Within r²SCAN + defect scattering theory, Co on Ir's site in Ir [Fm-3m] (remark: spin-orbit coupling would change it; the functionals differ widely) is found to have a residual resistivity in the dilute limit of 2.14 μΩ cm per at.%.